With r2SCAN+rVV10, we obtain for GdBi2O4I (space group P4/mmm) a ΔHf of -2.1 eV/atom.
With r2SCAN+rVV10, we obtain for orthorhombic CsK2Cu2Cl7 (space group Cmce, no. 64) a mass density of 3.18 g/cm^3, a formation energy with respect to competing phases of 6 meV per atom and a cohesion energy of 3.26 eV/atom.
With r²SCAN, we obtain for rhombohedral NdCuO2 (space group R-3m, no. 166) a mass density of 5.78 g/cm^3 and a formation energy with respect to competing phases of 38 meV per atom.
Calculations on cubic Li2AuBi (space group F-43m, no. 216) with r²SCAN yield an elastic shear modulus of 14 GPa and a Young's modulus of 39 GPa.